Computed values

NaCsTe [P4/nmm] was studied in GGA-PBE, where its CBM effective mass equals 0.27 m₀.
cubic perovskite SrSnO3 was studied in RPBE (remark: doubtful: the gap is so narrow that the bands may be inverted), where its CBM effective mass equals 0.12 m₀.
YGaN2 [P3m1] was studied in revPBE, where its CBM effective mass equals 0.13 m₀.
Nb2MnCoSb2 [R3m, rhombohedral] was studied in r2SCAN meta-GGA, where its CBM effective mass equals 0.31 m₀.
ordered Ge2.5Si0.5N4 [I-4, tetragonal] ((001) biaxial strain, ε = +2.4%) was studied in DFT-LDA, where its CBM effective mass equals 0.26 m₀.
Within r2SCAN meta-GGA, Ba2TiSnO6 [Amm2] (-1% uniaxial strain along [001]) is found to have a CBM effective mass of 0.43 m₀.
CaMgNCl [I-4m2, tetragonal] was studied in r2SCAN meta-GGA, where its CBM effective mass equals 0.26 m₀.
SnZn2S3 [P3m1, trigonal] was studied in GGA-PBEsol, where its CBM effective mass equals 0.61 m₀.
tetragonal SrZrO3 [I4/mcm] was studied in GGA-PBE, where its CBM effective mass equals 0.70 m₀.
Within GGA-PBE, Y2GeSiO7 [Cm, monoclinic] ((010) biaxial strain, ε = -1.5%) is found to have a CBM effective mass of 0.49 m₀.
Ga3P2As [P3m1, trigonal] (+5.4% [1-100]/[0001] shear strain) was studied in GLLB-SC, where its CBM effective mass equals 0.19 m₀.
ScNbO4 [P21, monoclinic] (cell parameters taken from AlNbO4) was studied in r2SCAN meta-GGA, where its CBM effective mass equals 1.81 m₀.
Within GGA-PBEsol, NaPF4 [Cmcm, orthorhombic] (cell parameters taken from NaBF4) is found to have a CBM effective mass of 1.38 m₀.
ordered Ga0.75Al0.25P [R3m, rhombohedral] was studied in r2SCAN+rVV10, where its CBM effective mass equals 0.41 m₀.
Within GGA-PBE, BaPbSr2Hf4O12 [I4/mmm, tetragonal] ((001) biaxial strain, ε = +1%) is found to have a CBM effective mass of 0.83 m₀.
Within GGA-PBEsol, HgZn3S2Se2 [Amm2] (+1% biaxial strain in the (010) plane) is found to have a CBM effective mass of 0.07 m₀.
Within GGA-PBEsol, Zn2GeSiN4 [P21, monoclinic] is found to have a CBM effective mass of 0.26 m₀.
Within r2SCAN meta-GGA, ordered Hf0.5Zr0.5O2 [Pc, monoclinic] is found to have a CBM effective mass of 1.46 m₀.
Within rSCAN, CGeSi14 [P-42m] (remark: doubtful: the gap is so narrow that the bands may be inverted) is found to have a CBM effective mass of 0.18 m₀.
Pb3HfTi2O9 [Pmm2, orthorhombic] was studied in DFT-LDA (remark: doubtful), where its CBM effective mass equals 1.01 m₀.
Within GGA-PBE, BaCaZrTiO6 [F-43m, cubic] is found to have a CBM effective mass of 0.62 m₀.
BaCaHfTiO6 [I-4, tetragonal] (at 5 GPa) was studied in DFT-LDA, where its CBM effective mass equals 1.92 m₀.
Within r2SCAN+D3(BJ), ordered In0.5Ga0.5Se [P3m1, trigonal] ((0001) biaxial strain, ε = -0.75%) is found to have a CBM effective mass of 0.14 m₀.
Within GFN1-xTB (tight binding), ordered Hf0.25Ti0.75O2 [Cm, monoclinic] ((010) biaxial strain, ε = +2.4%) (remark: doubtful) is found to have a CBM effective mass of 2.81 m₀.